* clean (111) surface of rhodium, surface Rh atom (bonded to H and 9 Rh, and to Si of the adsorbate; 0.1 Å above the adsorbate-free surface's top heavy atom; one of 2 alike) beside reacted SiH2Cl2 (split into Cl2Si (on Rh) and 2 × H (on Rh)), at a coverage of 1.01/nm²: PBEsol ΔSCF on r2SCAN+rVV10 geometries (remark: its lab check passed, but had no case like this; other products may be lower) core-level Rh 3d5/2 binding energy (from the Fermi level, calibrated to one measured line) 307.05 eV, core-level Rh 3d5/2 binding-energy shift (relative to the substrate's own line) -0.17 eV